ωB97X-D3(BJ) gives gaseous Mo(CO)5(OH2) (name: aquapentacarbonylmolybdenum) a maximum C–Mo–O valence angle of 179 °.